HfSnSe2Te2 (#164), neutral Te on the Sn site, 24-atom cell
functional: r2SCAN+D3(BJ)
mean outward shift of the defect site's first shell of neighbours: 0.075 Å
largest shift of a host atom: 0.075 Å

MgPt2Al (#123), neutral Pt on the Al site, 32-atom cell
functional: r²SCAN
mean outward shift of the defect site's first shell of neighbours: 0.031 Å
largest shift of a host atom: 0.122 Å

SiSn (Fmmm), neutral Si vacancy, 32-atom cell
functional: r²SCAN
mean outward shift of the defect site's first shell of neighbours: -0.464 Å
largest shift of a host atom: 1.965 Å

ordered SnS0.75Se0.75Te0.5 (#6), neutral Sn on the Te site (site 2 of 2), 24-atom cell
functional: r2SCAN+D3(BJ)
mean outward shift of the defect site's first shell of neighbours: -0.095 Å
largest shift of a host atom: 1.092 Å

CaAgF3 (#161), neutral Ca-site vacancy, 30-atom cell
functional: r²SCAN
mean outward shift of the defect site's first shell of neighbours: 0.350 Å
largest shift of a host atom: 0.752 Å

CsBe2I5 (#5), neutral Cs-site vacancy, 32-atom cell
functional: GGA-PBEsol
mean outward shift of the defect site's first shell of neighbours: 0.048 Å
largest shift of a host atom: 0.161 Å

Co4PtAl5 (P4/mmm), neutral Co-on-Al antisite (site 3 of 3), 40-atom cell
functional: r²SCAN
mean outward shift of the defect site's first shell of neighbours: -0.015 Å
largest shift of a host atom: 0.064 Å

TaW5Mo2 (#139), neutral Mo on the W site (next to 8 W), 32-atom cell
functional: r²SCAN
mean outward shift of the defect site's first shell of neighbours: -0.003 Å
largest shift of a host atom: 0.003 Å

Cr4AlTe8 (#216), neutral Cr-site vacancy, 26-atom cell
functional: r²SCAN
mean outward shift of the defect site's first shell of neighbours: 0.004 Å
largest shift of a host atom: 0.155 Å

CePt4B (#191), neutral Ce-site vacancy (18-fold site), 36-atom cell
functional: GGA-PBEsol
mean outward shift of the defect site's first shell of neighbours: -0.011 Å
largest shift of a host atom: 0.162 Å

Pb7SnSe8 (#2), neutral Se-site vacancy (site 2 of 4), 32-atom cell
functional: r²SCAN
mean outward shift of the defect site's first shell of neighbours: -0.097 Å
largest shift of a host atom: 0.315 Å

PbRu2ZrO6 (#146), neutral Pb-site vacancy, 40-atom cell
functional: r²SCAN
mean outward shift of the defect site's first shell of neighbours: -0.071 Å
largest shift of a host atom: 0.113 Å

CaY2Te3 (P-3m1), neutral Te-on-Ca antisite, 24-atom cell
functional: r²SCAN
mean outward shift of the defect site's first shell of neighbours: 0.240 Å
largest shift of a host atom: 0.569 Å

ordered Ta0.75Nb0.25P (#25), neutral P-site vacancy (site 2 of 4), 32-atom cell
functional: r²SCAN
mean outward shift of the defect site's first shell of neighbours: 0.029 Å
largest shift of a host atom: 0.075 Å

K2AuBr4 (#123), neutral Br-site vacancy, 28-atom cell
functional: r²SCAN
mean outward shift of the defect site's first shell of neighbours: -0.148 Å
largest shift of a host atom: 0.381 Å

PdAu12Ag3 (#123), neutral Au-site vacancy (site 4 of 5), 32-atom cell
functional: r²SCAN
mean outward shift of the defect site's first shell of neighbours: -0.041 Å
largest shift of a host atom: 0.093 Å